Calculated properties

[harmonic transition-state theory on rev-vdW-DF2] the reaction RuH(PF2)(PF3)2* → Ru(PF2)(PF3)2* + H* on Ru(0001) (remark: this method missed its lab check on barriers): decadic logarithm of the forward rate coefficient in s⁻¹ at 200 °C = 11.0, decadic logarithm of the forward rate coefficient in s⁻¹ at 300 °C = 11.5, decadic logarithm of the forward rate coefficient in s⁻¹ at 400 °C = 11.8, 300 °C reverse rate constant per site at unit coverages, log10(k/s⁻¹) = 11.4
[harmonic transition-state theory on rev-vdW-DF2] the reaction IrF6* + B* → IrF5* + BF* on Ir(211) (remark: this method missed its lab check on barriers): log10 of the forward rate constant in s⁻¹ at 200 °C, per site at unit coverages = 3.6, log10 of the forward rate constant in s⁻¹ at 300 °C, per site at unit coverages = 5.1, log10 of the forward rate constant in s⁻¹ at 400 °C, per site at unit coverages = 6.3, 300 °C reverse rate constant per site at unit coverages, log10(k/s⁻¹) = -17.0
[harmonic transition-state theory on optB88-vdW//rev-vdW-DF2] the reaction AlCl3F* → AlCl2F* + Cl* on Al-terminated Al3Ti(110) (remark: the same calculation in rev-vdW-DF2 missed its lab check on barriers): decadic logarithm of the forward rate coefficient in s⁻¹ at 200 °C = 12.3, decadic logarithm of the forward rate coefficient in s⁻¹ at 300 °C = 12.3, decadic logarithm of the forward rate coefficient in s⁻¹ at 400 °C = 12.3, 300 °C reverse rate constant per site at unit coverages, log10(k/s⁻¹) = 9.4
[harmonic transition-state theory on rev-vdW-DF2] H loss from SiH2Cl* to give SiHCl* and H* on the Si-terminated (210) facet of TiSi (axis convention b < c < a) (remark: this method missed its lab check on barriers): decadic logarithm of the forward rate coefficient in s⁻¹ at 200 °C = 10.3, decadic logarithm of the forward rate coefficient in s⁻¹ at 300 °C = 10.8, decadic logarithm of the forward rate coefficient in s⁻¹ at 400 °C = 11.2, 300 °C reverse rate constant per site at unit coverages, log10(k/s⁻¹) = 11.3
[harmonic transition-state theory on optB88-vdW//rev-vdW-DF2] reaction Rh(EtCp)(cod)* + O* → Rh(cyclo[CH2CH2CHCHCH2CHCHCH])(EtCp)* + OH* on Rh(211), cod: 1,5-cyclooctadiene (remark: the same calculation in rev-vdW-DF2 missed its lab check on barriers): log10 of the forward rate constant in s⁻¹ at 200 °C, per site at unit coverages = -1.3, log10 of the forward rate constant in s⁻¹ at 300 °C, per site at unit coverages = 1.3, log10 of the forward rate constant in s⁻¹ at 400 °C, per site at unit coverages = 3.2, 300 °C reverse rate constant per site at unit coverages, log10(k/s⁻¹) = -9.0
[harmonic transition-state theory on r2SCAN+rVV10//rev-vdW-DF2] the reaction (CH3)3CN* + O* → CH3C(CH2)(CH3)N* + OH* on W(110) (remark: the same calculation in rev-vdW-DF2 missed its lab check on barriers): log10 of the forward rate constant in s⁻¹ at 200 °C, per site at unit coverages = -4.2, log10 of the forward rate constant in s⁻¹ at 300 °C, per site at unit coverages = -1.4, log10 of the forward rate constant in s⁻¹ at 400 °C, per site at unit coverages = 0.6, 300 °C reverse rate constant per site at unit coverages, log10(k/s⁻¹) = 7.0
[harmonic transition-state theory on RPBE//rev-vdW-DF2] reaction NbCp(CO)4* + H* → Nb(CO)4* + CpH* on Si-terminated NbSi2(10-12) (remark: the saddle is only one stage's, and another may be higher; the barrier may be far too high, as the path may not begin at the reactant's lowest pose; DFT didn't follow the whole path): log10 of the forward rate constant in s⁻¹ at 200 °C, per site at unit coverages = -3.8, log10 of the forward rate constant in s⁻¹ at 300 °C, per site at unit coverages = -0.7, log10 of the forward rate constant in s⁻¹ at 400 °C, per site at unit coverages = 1.5
[harmonic transition-state theory on optB88-vdW//rev-vdW-DF2] the reaction CH3CH(CH3)NCHCHNC(CH2)CH3* → CH3CH(CH3)NCHCHNC(CH)CH3* + H* on Al/Ni-terminated NiAl(110) (remark: the same calculation in rev-vdW-DF2 missed its lab check on barriers): decadic logarithm of the forward rate coefficient in s⁻¹ at 200 °C = 8.1, decadic logarithm of the forward rate coefficient in s⁻¹ at 300 °C = 9.0, decadic logarithm of the forward rate coefficient in s⁻¹ at 400 °C = 9.6, 300 °C reverse rate constant per site at unit coverages, log10(k/s⁻¹) = 8.2, log10 γ at 300 °C, γ = reaction probability per gas-surface collision = 0.0
[harmonic transition-state theory on optB88-vdW//rev-vdW-DF2] the reaction RuO3(OH)* → RuO4* + H* on Ru/Si-terminated CsCl-type RuSi(110) (remark: the same calculation in rev-vdW-DF2 missed its lab check on barriers): decadic logarithm of the forward rate coefficient in s⁻¹ at 200 °C = -1.4, decadic logarithm of the forward rate coefficient in s⁻¹ at 300 °C = 1.1, decadic logarithm of the forward rate coefficient in s⁻¹ at 400 °C = 2.9, 300 °C reverse rate constant per site at unit coverages, log10(k/s⁻¹) = 3.8
[harmonic transition-state theory on RPBE//rev-vdW-DF2] H loss from CH3CH2CH2CH3* to give CH3CH2CH2CH2* and H* on Si-terminated C49-TiSi2(021) (a axis shortest, b axis longest) (remark: the reactant is unbound in this method, so this means little): decadic logarithm of the forward rate coefficient in s⁻¹ at 200 °C = -8.3, decadic logarithm of the forward rate coefficient in s⁻¹ at 300 °C = -4.9, decadic logarithm of the forward rate coefficient in s⁻¹ at 400 °C = -2.5
[harmonic transition-state theory on optB88-vdW//rev-vdW-DF2] the reaction SiH3F* → SiH3* + F* on Mo(321) (remark: the same calculation in rev-vdW-DF2 missed its lab check on barriers; it probably has a faster way to split; only an estimate, as no saddle converged): decadic logarithm of the forward rate coefficient in s⁻¹ at 200 °C = 6.1, decadic logarithm of the forward rate coefficient in s⁻¹ at 300 °C = 7.3, decadic logarithm of the forward rate coefficient in s⁻¹ at 400 °C = 8.1, 300 °C reverse rate constant per site at unit coverages, log10(k/s⁻¹) = -1.3, log10 γ at 300 °C, γ = reaction probability per gas-surface collision = 0.0
[harmonic transition-state theory on RPBE//rev-vdW-DF2] dissociation of adsorbed Co(PF3)4 into adsorbed Co(PF3)3 and PF3 on the Si-terminated CoSi2(111) surface (remark: the surface itself rearranges; the saddle is mainly another motion than the bond's breaking): decadic logarithm of the forward rate coefficient in s⁻¹ at 200 °C = 1.5, decadic logarithm of the forward rate coefficient in s⁻¹ at 300 °C = 3.4, decadic logarithm of the forward rate coefficient in s⁻¹ at 400 °C = 4.7
[harmonic transition-state theory on r2SCAN+rVV10//rev-vdW-DF2] reaction W(CH3)* → W* + CH3* on Si-terminated tetragonal WSi2(112) (remark: the same calculation in rev-vdW-DF2 missed its lab check on barriers; the saddle has no imaginary mode on a rigid slab; an earlier saddle may be higher): decadic logarithm of the forward rate coefficient in s⁻¹ at 200 °C = 7.3, decadic logarithm of the forward rate coefficient in s⁻¹ at 300 °C = 8.1, decadic logarithm of the forward rate coefficient in s⁻¹ at 400 °C = 8.6, 300 °C reverse rate constant per site at unit coverages, log10(k/s⁻¹) = 9.6
[harmonic transition-state theory on r2SCAN+rVV10//rev-vdW-DF2] scission of surface-bound Al(C2H5)3 into surface-bound Al(C2H5)2 and C2H5 on the Al/Rh termination of RhAl(110) (remark: the same calculation in rev-vdW-DF2 missed its lab check on barriers): decadic logarithm of the forward rate coefficient in s⁻¹ at 200 °C = 11.1, decadic logarithm of the forward rate coefficient in s⁻¹ at 300 °C = 11.4, decadic logarithm of the forward rate coefficient in s⁻¹ at 400 °C = 11.5, 300 °C reverse rate constant per site at unit coverages, log10(k/s⁻¹) = 9.2, log10 γ at 300 °C, γ = reaction probability per gas-surface collision = 0.0
[harmonic transition-state theory on optB88-vdW//rev-vdW-DF2] reaction ScCl3* + AlCl2* → AlCl3* + ScCl2* on the Al/Sc-terminated Al3Sc(111) surface (remark: the same calculation in rev-vdW-DF2 missed its lab check on barriers; the barrier may be too low, as DFT didn't follow the whole path): log10 of the forward rate constant in s⁻¹ at 200 °C, per site at unit coverages = 3.6, log10 of the forward rate constant in s⁻¹ at 300 °C, per site at unit coverages = 5.3, log10 of the forward rate constant in s⁻¹ at 400 °C, per site at unit coverages = 6.6, 300 °C reverse rate constant per site at unit coverages, log10(k/s⁻¹) = 13.1
[harmonic transition-state theory on r2SCAN+rVV10//rev-vdW-DF2] the reaction IrF2* → IrF* + F* on Al/Ir-terminated IrAl(110) (remark: the same calculation in rev-vdW-DF2 missed its lab check on barriers; the surface itself rearranges): decadic logarithm of the forward rate coefficient in s⁻¹ at 200 °C = 6.5, decadic logarithm of the forward rate coefficient in s⁻¹ at 300 °C = 7.7, decadic logarithm of the forward rate coefficient in s⁻¹ at 400 °C = 8.5, 300 °C reverse rate constant per site at unit coverages, log10(k/s⁻¹) = 3.1
[harmonic transition-state theory on RPBE//rev-vdW-DF2] reaction NiCp2* → Ni(Cp)* + (Cp)* on Si-terminated NiSi2(111) (remark: DFT didn't follow the whole path): decadic logarithm of the forward rate coefficient in s⁻¹ at 200 °C = 6.2, decadic logarithm of the forward rate coefficient in s⁻¹ at 300 °C = 7.4, decadic logarithm of the forward rate coefficient in s⁻¹ at 400 °C = 8.3, 300 °C reverse rate constant per site at unit coverages, log10(k/s⁻¹) = -5.4, log10 γ at 300 °C, γ = reaction probability per gas-surface collision = -10.8
[harmonic transition-state theory on r2SCAN+rVV10//rev-vdW-DF2] OH_ads → H_ads + O_ads on Mo3Si(110), Si-terminated (remark: the same calculation in rev-vdW-DF2 missed its lab check on barriers): decadic logarithm of the forward rate coefficient in s⁻¹ at 200 °C = 2.2, decadic logarithm of the forward rate coefficient in s⁻¹ at 300 °C = 4.0, decadic logarithm of the forward rate coefficient in s⁻¹ at 400 °C = 5.2, 300 °C reverse rate constant per site at unit coverages, log10(k/s⁻¹) = 5.1
[harmonic transition-state theory on optB88-vdW//rev-vdW-DF2] the reaction AlClF2* → AlF2* + Cl* on Al-terminated RuAl(100) (remark: the same calculation in rev-vdW-DF2 missed its lab check on barriers): decadic logarithm of the forward rate coefficient in s⁻¹ at 200 °C = 4.4, decadic logarithm of the forward rate coefficient in s⁻¹ at 300 °C = 5.9, decadic logarithm of the forward rate coefficient in s⁻¹ at 400 °C = 7.0, 300 °C reverse rate constant per site at unit coverages, log10(k/s⁻¹) = 9.4, log10 γ at 300 °C, γ = reaction probability per gas-surface collision = 0.0
[harmonic transition-state theory on RPBE//rev-vdW-DF2] *CoCl2 + *H → *CoCl + *HCl on the mixed Al/Co-terminated CoAl(110) surface (remark: the program warned about an electronic state): log10 of the forward rate constant in s⁻¹ at 200 °C, per site at unit coverages = -3.1, log10 of the forward rate constant in s⁻¹ at 300 °C, per site at unit coverages = 0.0, log10 of the forward rate constant in s⁻¹ at 400 °C, per site at unit coverages = 2.1, 300 °C reverse rate constant per site at unit coverages, log10(k/s⁻¹) = 5.3
[harmonic transition-state theory on RPBE//rev-vdW-DF2] reaction Si(CH3)2(N(C(CH3)(NCH(CH3)2))(CH(CH3)2))* → iPr-amd* + Si(CH3)2* on Cu(111), iPr-amd: N,N'-diisopropylacetamidinate: decadic logarithm of the forward rate coefficient in s⁻¹ at 200 °C = 3.5, decadic logarithm of the forward rate coefficient in s⁻¹ at 300 °C = 5.2, decadic logarithm of the forward rate coefficient in s⁻¹ at 400 °C = 6.3, 300 °C reverse rate constant per site at unit coverages, log10(k/s⁻¹) = 3.6
[harmonic transition-state theory on r2SCAN+rVV10//rev-vdW-DF2] elementary step TaCl* + H* → Ta* + HCl* on TaSi2(10-12) with Si termination (remark: the same calculation in rev-vdW-DF2 missed its lab check on barriers): log10 of the forward rate constant in s⁻¹ at 200 °C, per site at unit coverages = -21.4, log10 of the forward rate constant in s⁻¹ at 300 °C, per site at unit coverages = -15.3, log10 of the forward rate constant in s⁻¹ at 400 °C, per site at unit coverages = -11.1, 300 °C reverse rate constant per site at unit coverages, log10(k/s⁻¹) = 9.7
[harmonic transition-state theory on RPBE//rev-vdW-DF2] the reaction TaCp(CO)* → Ta(Cp)* + CO* on Al-terminated Al3Ta(110) (remark: a much lower path may exist; an earlier saddle may be higher): decadic logarithm of the forward rate coefficient in s⁻¹ at 200 °C = -4.3, decadic logarithm of the forward rate coefficient in s⁻¹ at 300 °C = -1.2, decadic logarithm of the forward rate coefficient in s⁻¹ at 400 °C = 1.0, 300 °C reverse rate constant per site at unit coverages, log10(k/s⁻¹) = 5.0
[harmonic transition-state theory on RPBE//rev-vdW-DF2] Ti(NH2)I3* → Ti(NH2)I2* + I* on N/Ti-terminated TiN(100) (remark: no saddle was found on the path): decadic logarithm of the forward rate coefficient in s⁻¹ at 200 °C = 8.2, decadic logarithm of the forward rate coefficient in s⁻¹ at 300 °C = 9.2, decadic logarithm of the forward rate coefficient in s⁻¹ at 400 °C = 10.0, 300 °C reverse rate constant per site at unit coverages, log10(k/s⁻¹) = 11.6